First-principles data

[ωB97X-D3(BJ)] gaseous Si(NH2), name: amidosilicon: ZPE correction = 0.682 eV
[ωB97X-D3(BJ)] gaseous PdI2⁺, doublet, rearranged, cation of: palladium diiodide: ZPE correction = 0.032 eV
[ωB97X-D3(BJ)] gaseous AsMe3, name: trimethylarsine: ZPE correction = 3.038 eV
[ωB97X-D3(BJ)] gaseous Ta(NtBu)Br3⁻, doublet, anion of: tribromo(tert-butylimido)tantalum: ZPE correction = 3.502 eV
[ωB97X-D3(BJ)] gaseous InHBr2⁺, doublet, cation of: dibromohydridoindium: ZPE correction = 0.211 eV
[ωB97X-D3(BJ)] gaseous FeCpEt(CO), name: carbonyl(cyclopentadienyl)(ethyl)iron (remark: a ground state's spin is unsure): ZPE correction = 4.362 eV
[ωB97X-D3(BJ)] gaseous ClF4⁻, singlet, anion of: chlorine tetrafluoride: ZPE correction = 0.214 eV, lowest harmonic vibrational frequency = 192 cm-1, ω_max (harmonic) = 570 cm-1
[ωB97X-D3(BJ)] gaseous ZnFCl, name: chlorofluorozinc: ZPE correction = 0.086 eV
[ωB97X-D3(BJ)] gaseous ReO2Br, name: bromodioxorhenium: ZPE correction = 0.189 eV
[ωB97X-D3(BJ)] gaseous Rh(PMe3)⁺, triplet, cation of: (trimethylphosphine)rhodium: ZPE correction = 3.144 eV
[ωB97X-D3(BJ)] gaseous AuCl2⁻, singlet, anion of: gold dichloride: ZPE correction = 0.054 eV
[ωB97X-D3(BJ)] gaseous PO(OH)⁺, doublet, cation of: hydroxooxophosphorus: ZPE correction = 0.468 eV